ωB97M-V//ωB97X-D3(BJ) gives gaseous Ti(tBu)Cl3 (name: (tert-butyl)trichlorotitanium) an anion relaxation energy (E_relaxed − E_neutral geometry) of -0.51 eV.
ωB97M-V//ωB97X-D3(BJ) predicts that gaseous GeOF (name: fluorooxogermanium) has an anion relaxation energy (E_relaxed − E_neutral geometry) of -0.22 eV.
ωB97M-V//ωB97X-D3(BJ) predicts that gaseous HfF(NH3) (name: amminefluorohafnium) (remark: a ground state's spin is unsure; more diffuse functions might bind the anion more) has an anion relaxation energy (E_relaxed − E_neutral geometry) of -0.02 eV.
ωB97M-V//ωB97X-D3(BJ) gives gaseous SOCl (name: chlorooxosulfur) (remark: a ground state's spin is unsure) an anion relaxation energy (E_relaxed − E_neutral geometry) of -0.29 eV.
ωB97M-V//ωB97X-D3(BJ) predicts that gaseous Ti(SH)2 (name: bis(sulfanyl)titanium) (remark: a ground state's spin is unsure) has an anion relaxation energy (E_relaxed − E_neutral geometry) of -0.17 eV.
ωB97M-V//ωB97X-D3(BJ) predicts that gaseous Fe(acac) (name: (acetylacetonato)iron) (remark: a ground state's spin is unsure; not a one-electron transition, so may not be a spectrum's first strong band) has an anion relaxation energy (E_relaxed − E_neutral geometry) of -0.12 eV.
ωB97M-V//ωB97X-D3(BJ) gives gaseous WBr3 (name: tungsten tribromide) an anion relaxation energy (E_relaxed − E_neutral geometry) of -0.54 eV.
ωB97M-V//ωB97X-D3(BJ) predicts that gaseous ZrOI (name: iodooxozirconium) (remark: spin-contaminated) has an anion relaxation energy (E_relaxed − E_neutral geometry) of -0.10 eV.
ωB97M-V//ωB97X-D3(BJ) gives gaseous NiCl2(NCMe) (name: (acetonitrile)dichloronickel) an anion total energy change from the neutral's equilibrium geometry to its own (a weakly bound complex of fragments) of -0.65 eV.
ωB97M-V//ωB97X-D3(BJ) predicts that gaseous OsO2 (name: osmium dioxide) has an anion relaxation energy (E_relaxed − E_neutral geometry) of -0.17 eV.
ωB97M-V//ωB97X-D3(BJ) predicts that gaseous CoF(NH2) (name: amidofluorocobalt) has an anion relaxation energy (E_relaxed − E_neutral geometry) of -0.08 eV.
ωB97M-V//ωB97X-D3(BJ) predicts that gaseous RuCl2Br (name: bromodichlororuthenium) has an anion relaxation energy (E_relaxed − E_neutral geometry) of -0.73 eV.
ωB97M-V//ωB97X-D3(BJ) predicts that gaseous OsOCl (name: chlorooxoosmium) (remark: spin-contaminated) has an anion relaxation energy (E_relaxed − E_neutral geometry) of -0.25 eV.
ωB97M-V//ωB97X-D3(BJ) predicts that gaseous CoCp(C2H4) (name: (cyclopentadienyl)(ethylene)cobalt) (remark: spin-contaminated) has an anion relaxation energy (E_relaxed − E_neutral geometry) of -0.29 eV.
ωB97M-V//ωB97X-D3(BJ) gives gaseous MoO2Cl(OEt) (name: chloro(ethoxo)dioxomolybdenum) an anion relaxation energy (E_relaxed − E_neutral geometry) of -0.92 eV.
ωB97M-V//ωB97X-D3(BJ) gives gaseous FeH(CO) (name: carbonylhydridoiron) (remark: spin-contaminated) an anion relaxation energy (E_relaxed − E_neutral geometry) of -0.14 eV.
ωB97M-V//ωB97X-D3(BJ) predicts that gaseous Al(acac)2 (name: bis(acetylacetonato)aluminium) (remark: a ground state's spin is unsure; spin-contaminated) has an anion relaxation energy (E_relaxed − E_neutral geometry) of -0.34 eV.
ωB97M-V//ωB97X-D3(BJ) predicts that gaseous RuOBr (name: bromooxoruthenium) (remark: a ground state's spin is unsure) has an anion relaxation energy (E_relaxed − E_neutral geometry) of -0.40 eV.
ωB97M-V//ωB97X-D3(BJ) gives gaseous PtBr2 (name: platinum dibromide) an anion relaxation energy (E_relaxed − E_neutral geometry) of -0.12 eV.
ωB97M-V//ωB97X-D3(BJ) gives gaseous Os(OH)3 (name: trihydroxoosmium) (remark: a ground state's spin is unsure) an anion relaxation energy (E_relaxed − E_neutral geometry) of -0.18 eV.
ωB97M-V//ωB97X-D3(BJ) predicts that gaseous ZrFCl2 (name: dichlorofluorozirconium) (remark: a ground state's spin is unsure) has an anion relaxation energy (E_relaxed − E_neutral geometry) of -0.08 eV.
ωB97M-V//ωB97X-D3(BJ) gives gaseous CoOI (name: iodooxocobalt) an anion relaxation energy (E_relaxed − E_neutral geometry) of -0.06 eV.
ωB97M-V//ωB97X-D3(BJ) predicts that gaseous RhF (name: rhodium monofluoride) (remark: a ground state's spin is unsure) has an anion relaxation energy (E_relaxed − E_neutral geometry) of -0.09 eV.
ωB97M-V//ωB97X-D3(BJ) predicts that gaseous RhBr3 (name: rhodium tribromide) (remark: a ground state's spin is unsure) has an anion relaxation energy (E_relaxed − E_neutral geometry) of -1.04 eV.